amorphous In-Ga-O with In:Ga = 1:1, O atom (neighbours Ga at 1.88 Å (which has 5 O), Ga at 1.89 Å (4 O), In at 2.17 Å (5 O)), defect-free, quenched sample 1, 1 eV broadening, energy scale calibrated to ZnO's measured peak; r2SCAN with a full core hole (remark: not checked against measurements; a learned potential made the glass); peak cross-section of the O K-edge absorption (1st of 4 peaks) 1.11 Mb; peak cross-section of the O K-edge absorption (2nd of 4 peaks) 0.80 Mb; peak cross-section of the O K-edge absorption (3rd of 4 peaks) 0.49 Mb; peak cross-section of the O K-edge absorption (4th of 4 peaks) 0.44 Mb
amorphous In-Ga-Zn-O (In:Ga:Zn = 3:1:1), mean spectrum of 8 random O atoms, defect-free, quenched sample 1, 1 eV broadening, energy scale calibrated to ZnO's measured peak; r2SCAN with half a core hole (remark: not checked against measurements; a learned potential made the glass); peak cross-section of the O K-edge absorption (1st of 3 peaks) 0.94 Mb; peak cross-section of the O K-edge absorption (2nd of 3 peaks) 0.89 Mb; peak cross-section of the O K-edge absorption (3rd of 3 peaks) 0.40 Mb
low-density amorphous InGaZnO₄ (4.75 g/cm³), O atom (of a hydroxyl; neighbours In at 2.12 Å (which has 5 O), In at 2.40 Å (5 O); H at 0.979 Å; 0.98 Å from the defect) at interstitial H (charge +1; as a hydroxyl; nearest metals In at 2.6 Å, In at 2.6 Å, In at 3.0 Å, Ga at 3.0 Å and Zn at 3.3 Å), 1 eV broadening, energy scale calibrated to ZnO's measured peak; r2SCAN with a full core hole (remark: not checked against measurements; a learned potential made the glass); peak cross-section of the O K-edge absorption (1st of 2 peaks) 1.25 Mb; peak cross-section of the O K-edge absorption (2nd of 2 peaks) 0.93 Mb
amorphous In-Ga-Zn-O (In:Ga:Zn = 5:1:3), O atom (neighbours Zn at 1.97 Å (which has 4 O), In at 2.11 Å (5 O), In at 2.16 Å (6 O), In at 2.52 Å (6 O)), defect-free, quenched sample 1, 1 eV broadening, energy scale calibrated to ZnO's measured peak; r2SCAN with a full core hole (remark: not checked against measurements; a learned potential made the glass); peak cross-section of the O K-edge absorption (1st of 3 peaks) 0.90 Mb; peak cross-section of the O K-edge absorption (2nd of 3 peaks) 0.92 Mb; peak cross-section of the O K-edge absorption (3rd of 3 peaks) 0.43 Mb
amorphous In-Zn-O with In:Zn = 1:3, O atom (neighbours Zn at 1.85 Å (which has 4 O), Zn at 1.86 Å (4 O), In at 2.02 Å (6 O); 3.45 Å from the defect) at an O vacancy (charge +2; the missing O was bonded to 4 Zn; nearest metals Zn at 2.4 Å, Zn at 2.5 Å, Zn at 2.6 Å, Zn at 2.6 Å and Zn at 3.3 Å), 1 eV broadening, energy scale calibrated to ZnO's measured peak; r2SCAN with half a core hole (remark: not checked against measurements; a learned potential made the glass; includes a lasting rearrangement of the glass); peak cross-section of the O K-edge absorption (1st of 4 peaks) 0.82 Mb; peak cross-section of the O K-edge absorption (2nd of 4 peaks) 0.77 Mb; peak cross-section of the O K-edge absorption (3rd of 4 peaks) 0.83 Mb; peak cross-section of the O K-edge absorption (4th of 4 peaks) 0.58 Mb
amorphous In-Zn-O with In:Zn = 1:1, O atom (neighbours Zn at 2.08 Å (which has 4 O), In at 2.11 Å (5 O), In at 2.23 Å (6 O), In at 2.25 Å (5 O)), defect-free, quenched sample 2, 1 eV broadening, energy scale calibrated to ZnO's measured peak; r2SCAN with a full core hole (remark: not checked against measurements; a learned potential made the glass); peak cross-section of the O K-edge absorption (1st of 3 peaks) 0.92 Mb; peak cross-section of the O K-edge absorption (2nd of 3 peaks) 0.76 Mb; peak cross-section of the O K-edge absorption (3rd of 3 peaks) 0.45 Mb
amorphous In-Ga-Zn-O (In:Ga:Zn = 1:2:1), O atom (neighbours Ga at 1.82 Å (which has 5 O), In at 2.11 Å (6 O), In at 2.16 Å (5 O)), defect-free, quenched sample 1, 1 eV broadening, energy scale calibrated to ZnO's measured peak; LAK with a full core hole on r2SCAN geometries (remark: not checked against measurements; a learned potential made the glass); peak cross-section of the O K-edge absorption (1st of 4 peaks) 0.85 Mb; peak cross-section of the O K-edge absorption (2nd of 4 peaks) 0.92 Mb; peak cross-section of the O K-edge absorption (3rd of 4 peaks) 0.60 Mb; peak cross-section of the O K-edge absorption (4th of 4 peaks) 0.50 Mb
amorphous In-Ga-O with In:Ga = 3:1, O atom (neighbours Ga at 1.81 Å (which has 4 O), Ga at 1.99 Å (5 O), In at 2.10 Å (6 O)), defect-free, quenched sample 2, 1 eV broadening, energy scale calibrated to ZnO's measured peak; LAK with a full core hole on r2SCAN geometries (remark: not checked against measurements; a learned potential made the glass); peak cross-section of the O K-edge absorption (1st of 3 peaks) 0.90 Mb; peak cross-section of the O K-edge absorption (2nd of 3 peaks) 0.72 Mb; peak cross-section of the O K-edge absorption (3rd of 3 peaks) 0.75 Mb
amorphous In-Ga-Zn oxide (In:Ga:Zn = 1:3:6), O atom (neighbours Zn at 1.92 Å (which has 4 O), Zn at 1.98 Å (4 O), In at 2.03 Å (5 O)), defect-free, quenched sample 4, rearranged to a lower form, 1 eV broadening, energy scale calibrated to ZnO's measured peak; r2SCAN with half a core hole (remark: not checked against measurements; a learned potential made the glass); peak cross-section of the O K-edge absorption (1st of 5 peaks) 0.75 Mb; peak cross-section of the O K-edge absorption (2nd of 5 peaks) 0.98 Mb; peak cross-section of the O K-edge absorption (3rd of 5 peaks) 0.98 Mb; peak cross-section of the O K-edge absorption (4th of 5 peaks) 0.54 Mb; peak cross-section of the O K-edge absorption (5th of 5 peaks) 0.45 Mb
amorphous In-Ga-Zn-O (In:Ga:Zn = 10:1:1), O atom (neighbours In at 2.07 Å (which has 5 O), In at 2.12 Å (5 O), In at 2.16 Å (5 O); 2.6 Å from the defect) at an O vacancy (charge +2; the missing O was bonded to 3 In and 1 Zn; nearest metals Zn at 2.3 Å, In at 2.3 Å, In at 2.4 Å, In at 2.7 Å and Zn at 3.1 Å), 1 eV broadening, energy scale calibrated to ZnO's measured peak; LAK with a full core hole on r2SCAN geometries (remark: not checked against measurements; a learned potential made the glass); peak cross-section of the O K-edge absorption (1st of 2 peaks) 1.10 Mb; peak cross-section of the O K-edge absorption (2nd of 2 peaks) 0.64 Mb
amorphous In-Ga-Zn-O (In:Ga:Zn = 1:1:4), O atom (neighbours Zn at 1.95 Å (which has 5 O), Zn at 2.02 Å (4 O), Zn at 2.05 Å (4 O), In at 2.09 Å (5 O)), defect-free, quenched sample 3, 1 eV broadening, energy scale calibrated to ZnO's measured peak; LAK with a full core hole on r2SCAN geometries (remark: not checked against measurements; a learned potential made the glass); peak cross-section of the O K-edge absorption (1st of 2 peaks) 1.13 Mb; peak cross-section of the O K-edge absorption (2nd of 2 peaks) 0.54 Mb
amorphous In-Ga-Zn-O (In:Ga:Zn = 4:1:1), O atom (neighbours Ga at 1.97 Å (which has 5 O), Zn at 2.12 Å (5 O), In at 2.19 Å (5 O), In at 2.23 Å (6 O)), defect-free, quenched sample 4, 1 eV broadening, energy scale calibrated to ZnO's measured peak; LAK with a full core hole on r2SCAN geometries (remark: not checked against measurements; a learned potential made the glass); peak cross-section of the O K-edge absorption (1st of 4 peaks) 0.68 Mb; peak cross-section of the O K-edge absorption (2nd of 4 peaks) 0.86 Mb; peak cross-section of the O K-edge absorption (3rd of 4 peaks) 0.85 Mb; peak cross-section of the O K-edge absorption (4th of 4 peaks) 0.39 Mb